{"compound": "HfCp2Me2 adsorbed on bare RuO2(110)", "system": "molecular adsorption, coverage 0.85 nm⁻²", "method": "r2SCAN+rVV10", "remark": "the slab's magnetism is unchecked; the slab's magnetism is probably much exaggerated; at best metastable, as a reacted form is lower in r2SCAN+rVV10", "net Bader charge on the adsorbate [e]": 0.34, "work function change on adsorption [eV]": -1.52, "magnitude of the adsorbate's Hirshfeld spin moment [μB]": 0.00}
{"compound": "otherwise clean Si0.25Ge0.75(001)-2×1", "system": "reaction H* + H* → H2(g) (recombinative desorption) at neighbouring atoms of two dimers in one row (Si-H and Si-H), 2.51 nm² cell", "method": "rev-vdW-DF2//r2SCAN+rVV10", "remark": "r2SCAN+rVV10 missed its lab check on barriers; one random arrangement of the alloy", "activation barrier [eV]": 1.84, "reverse barrier (from the adsorbed products) [eV]": 0.39}
{"compound": "Al3Sc (amorphous)", "system": "from a melt-quench simulation", "method": "r2SCAN on PBEsol geometries", "remark": "a learned potential made the glass", "density of states at the Fermi level [states/(eV atom)]": 0.50, "energy above the Pm-3m crystal [eV/atom]": 0.246}
{"compound": "amorphous InGaZnO_x (In/Ga/Zn molar ratio 2/1/1)", "system": "O atom (bonded to 2 In and 1 Zn; 3.42 Å from the defect) at interstitial H (charge -1; as a hydroxyl; nearest metals Zn at 2.4 Å, Ga at 2.9 Å, In at 2.9 Å, In at 2.9 Å and In at 3.0 Å)", "method": "DFT-r2SCAN", "remark": "not checked against measurements; a learned potential made the glass; it may ionize in a larger cell; metals trap two of the electrons, and in HSE06 such forms are almost never as stable as charge +1; without the cell's charged background, about 0.2 eV higher per unit of positive charge; with the core hole its sign may differ", "initial-state O 1s binding-energy shift (relative to its element's mean in the defect-free film) [eV]": -0.86, "initial-state O 1s binding-energy shift (relative to the same atom without the defect) [eV]": -0.68}
{"compound": "the reaction CH3C(C)(CH3)NH2* → CH3C(C)CH3* + NH2* on Mo(110)", "method": "r2SCAN+rVV10//rev-vdW-DF2", "remark": "the same calculation in rev-vdW-DF2 missed its lab check", "activation barrier from the adsorbed reactant [eV]": 0.64}
{"compound": "neutral Li atom interacting with a neutral Rh atom in vacuum", "system": "lowest state found, impact parameter b = 0, vs. Ecm", "method": "scalar-relativistic CCSD(T)", "remark": "not checked against measurements", "distance of closest approach (at 1 eV) [Å]": 1.535, "distance of closest approach (at 3 eV) [Å]": 1.359, "distance of closest approach (at 10 eV) [Å]": 1.139, "distance of closest approach (at 30 eV) [Å]": 0.932, "distance of closest approach (at 100 eV) [Å]": 0.696, "distance of closest approach (at 300 eV) [Å]": 0.4971}
{"compound": "amorphous InGaZnO_x (In/Ga/Zn molar ratio 1/1/2)", "system": "O atom (neighbours Zn at 1.95 Å (which has 5 O), Zn at 1.99 Å (4 O), In at 2.10 Å (5 O), Zn at 2.12 Å (4 O)), no defects, quench #3, broadening = 1 eV, energy calibrated to expt. ZnO peak", "method": "LAK with a full core hole on r2SCAN geometries", "remark": "not checked against measurements; a learned potential made the glass", "peak cross-section of the O K-edge absorption (1st of 3 peaks) [Mb]": 1.18, "peak cross-section of the O K-edge absorption (2nd of 3 peaks) [Mb]": 0.50, "peak cross-section of the O K-edge absorption (3rd of 3 peaks) [Mb]": 0.44}
{"compound": "amorphous Ga-Zn-O with Ga:Zn = 1:5", "system": "O atom (neighbours Zn at 1.94 Å (which has 4 O), Zn at 1.99 Å (4 O), Zn at 2.00 Å (4 O), Ga at 2.09 Å (5 O); 2.42 Å from the defect) at interstitial H (charge 0; as H on metal; nearest metals Zn at 1.7 Å, Zn at 1.7 Å, Zn at 2.4 Å, Ga at 3.0 Å and Ga at 3.3 Å)", "method": "LAK on r2SCAN geometries", "remark": "a learned potential made the glass; this form is never the stable one in HSE06", "isotropic ¹⁷O hyperfine coupling [MHz]": -28.1, "principal ¹⁷O hyperfine value (smallest in size) [MHz]": -8.7, "principal ¹⁷O hyperfine value (middle in size) [MHz]": -8.9, "principal ¹⁷O hyperfine value (largest in size) [MHz]": -66.6}